Computed values

| formula | symmetry | case | functional | median phonon mean free path for heat conduction [nm] | median group velocity v_g of the heat carriers [km s⁻¹] | median phonon lifetime (heat-carrying modes) [ps] |
|---|---|---|---|---|---|---|
| SrMn2(PO4)2 | R-3, rhombohedral | 300 K | r²SCAN+U | 3.2 | 2.3 | 1.3 |
| AlVAsO6 | P42nm | at 600 K | r²SCAN+U | 24 | 5.0 | 3.8 |